Simulation summary

Q: What does PBEsol+D3(BJ) give for the Cu₃Al (100) surface (space group Pmmn, #59) (d_slab = 8.5 Å)?
A: The electronic density of states near the Fermi level (within about 0.2 eV) is 0.383 states/eV per atom.

Q: What does GGA-PBEsol give for the (010) surface of HfZr2N3 (space group Immm) (9.1 Å film)?
A: The electronic density of states near the Fermi level (within about 0.2 eV) is 0.415 states/eV per atom.